Computed values

Within PET-MAD-S 1.6 (machine-learned potential), an aluminum substitutional on zinc (next to 12 Ni, 1 Zn and 3 Zr) in ZrNi8Zn3 in P3m1, no. 156 (1 in 9) is found to have a substitution energy of -0.63 eV.

A chromium substitutional on tungsten in WMoS2Se2 in Pmn21, no. 31 (1 in 4) was studied in GGA-PBEsol (remark: doubtful: it includes the strain energy of another functional's geometry), where its substitution energy equals 0.58 eV.

Within r²SCAN, a bismuth substitutional on molybdenum (site 2 of 2) in VMo2TaS8 in Pmm2, no. 25 (1 in 4) (remark: doubtful: it includes the strain energy of another functional's geometry) is found to have a substitution energy of 5.25 eV.

A sodium substitutional on platinum in 1T-platinum ditelluride (1 in 9) was studied in LDA (remark: doubtful: it includes the strain energy of another functional's geometry), where its substitution energy equals 0.92 eV.

Within HSE06, Zn substituting for Ni (14-fold site) in Ni3B in Cmcm (1 in 18) is found to have a substitution energy of -0.15 eV.

Within PET-OMAD-S (machine-learned potential), Li substituting for Mg in Mg2Pt9Ag in P4/mmm (1 in 4) is found to have a substitution energy of 0.80 eV.

Within r²SCAN, Sb substituting for Se (site 1 of 2) in a sheet of Zr3S2Se4 (1 in 12) (remark: doubtful) is found to have a substitution energy of 2.86 eV.

Within r²SCAN, Li substituting for Ge (6-fold site) in Sn2Ge3STe4 in Cm (1 in 9) is found to have a substitution energy of -1.80 eV.

A lead substitutional on lithium in LiScTi2O6 in Pmc21, no. 26 (1 in 4) was studied in HSE06 (remark: doubtful: it includes the strain energy of another functional's geometry), where its substitution energy equals 5.06 eV.

Within SevenNet-0 (machine-learned potential), N substituting for O (site 3 of 3) in Mg3Pb3P2TeO14 in P321 (1 in 28) is found to have a substitution energy of 4.44 eV.

A barium substitutional on rubidium (4-fold site) in Rb2PdO2 in Cmc21, no. 36 (1 in 12) was studied in r²SCAN, where its substitution energy equals -0.94 eV.

Within GGA-PBEsol, Ag substituting for Sr in Sr2SnO4 in Cmce (1 in 8) is found to have a substitution energy of 6.82 eV.

Within HSE06, Co substituting for Cu in PdCu2In in P4/mmm (1 in 16) is found to have a substitution energy of 0.06 eV.

Br substituting for Te (4-fold site) in K2Te5 in C2/m (1 in 20) was studied in BLYP (remark: doubtful: it includes the strain energy of another functional's geometry), where its substitution energy equals 0.16 eV.

Within MACE-MPA-0 (machine-learned potential), Bi substituting for Ge in Ni5CuGe2 in Pbam (1 in 8) is found to have a substitution energy of 1.84 eV.

A sulfur substitutional on selenium in alpha-germanium monoselenide (1 in 16) was studied in r²SCAN (remark: doubtful: it includes the strain energy of another functional's geometry), where its substitution energy equals -0.10 eV.